Simulation summary

HSE06 gives Be₂Zn₃CdS₄Te₂ (P1) a shear sound speed (polycrystalline) of 2.668 km/s and a Debye temperature ΘD from the average sound velocity of 319.2 K.

PBEsol predicts that Al₅As₃Sb₂ (Imm2) (remark: without LO-TO splitting) has a top zone-centre optical mode of 351 cm-1.

BLYP predicts that RbNaAg4Au2S4 (C2/m) has a G_VRH of 4.00 GPa, an aggregate Young's modulus Y (VRH) of 11.05 GPa, a highest zone-center phonon frequency of the computed cell of 327.2 cm-1, a ν_VRH of 0.381, an aggregate compressional wave velocity VP of 2.048 km/s and a shear sound speed (polycrystalline) of 0.897 km/s.

PET-OMat-S+D3(BJ) (machine-learned potential) predicts that MgTaVO₂F₈ (Cm) has a lowest optical phonon frequency at Γ (imaginary shown as negative) of 52.69 cm-1.

HSE06 gives AlInPSb (Cm) a volume of 26.9 Å3/atom.

HSE06 predicts that Zn₃CdO₂S₂ (C2) (+2% (001) biaxial strain) has a volume of 16.8 Å3/atom.

PBEsol+D3 gives Zn₂AlBiO₆ (R3) a calculated bandgap energy of 0.88 eV.

HLE17 predicts that YSbO3 (R3m) has an electron effective mass m* of 0.90 m0.

MACE-MPA-0 (machine-learned potential) gives Ru₃Cu₂Ag (P3m1) a volume of 14.0 Å3/atom.

PBEsol gives LaAgMg₅ (P4/mmm) an incompressibility of 41 GPa.

PBEsol predicts that Sr₃SSe₂ (P-3m1) (uniaxial strain ε = +0.5% along [1-100]) has a lowest optical phonon frequency at Γ (imaginary shown as negative) of 79.67 cm-1.

B3LYP gives Sr₂PbGe₃Sb₃As (Cm) (remark: doubtful: it includes the strain energy of another functional's geometry) a mixing energy relative to Sr₂Ge₄Sb₃As and Sr₂Pb₄Sb₃As in the Cm structure of 12.27 meV/atom.

HSE06+BSE gives lithium peroxide (LiO) (C2/m) (uniaxial strain ε = -2.4% along [010]) a lowest direct exciton binding energy of 2.768 eV and a lowest bright exciton energy of 4.215 eV.

PET-MAD-S 1.6 (machine-learned potential) gives RuAu₃ (Cmmm) (remark: without LO-TO splitting) a top zone-centre optical mode of 175 cm-1.

HSE06 gives chalcopyrite zinc tin nitride (at p = 2.5 GPa) (remark: without LO-TO splitting) a top zone-centre optical mode of 698 cm-1.

r²SCAN predicts that zinc-blende CdSe (F-43m) (-1% biaxial strain in the (110) plane) has a strain energy per atom of 1.580 meV/atom and a direction-averaged in-plane stress σip (positive for tension) of -0.757 GPa.